formula  space group  system  method  result
Ti5In  Cmmm  +1.5% uniaxial strain along [010]  DFT (LDA)  mean density of states in a window of roughly ±0.2 eV centred on E_F 1.407 states/eV per atom
TiSe2  P63mc  at 4 GPa  r2SCAN+D3(BJ)  mean density of states in a window of roughly ±0.2 eV centred on E_F 0.289 states/eV per atom; H − H(R-3m) -63.64 meV per atom
I  I4/mmm  -  DFT (LDA)  mean density of states in a window of roughly ±0.2 eV centred on E_F 0.503 states/eV per atom; avg. Fermi velocity v_F 12.34 10⁵ m/s
B11 TiAg  P4/nmm  -0.8% uniaxial strain along [110]  LAK  mean density of states in a window of roughly ±0.2 eV centred on E_F 0.376 states/eV per atom